First-principles data

## (110)-oriented CoCu<sub>3</sub>Al surface (space group I4mm, tetragonal), slab thickness = 5.6 Å
DFT-LDA results
work function: 4.85 eV

## Ba<sub>3</sub>Ca, (110) surface slab, thickness ~14 Å, La replacing the outermost Ba atoms
HSE results
work function: 2.76 eV